Simulation summary

Q: What does PET-OMat-S (machine-learned potential) give for Cd3 Ga1 In2 Sr2 Zn2 [C2] (remark: without LO-TO splitting)?
A: The highest Γ-point phonon frequency is 173 1/cm.

Task: estimate the PBEsol result for MgMn2NAs [Cmcm] (remark: without LO-TO splitting).
Answer: highest Γ-point phonon frequency 881 1/cm

Q: What does r2SCAN give for Cd1 H6 Ru1 Sr1 [R3m] (remark: without LO-TO splitting)?
A: The highest Γ-point phonon frequency is 1879 1/cm.

Task: estimate the HSE12 result for PdAl2 [Fm-3m] (+6.75% shear strain between [110] and [001]) (remark: without LO-TO splitting).
Answer: highest Γ-point phonon frequency 284 1/cm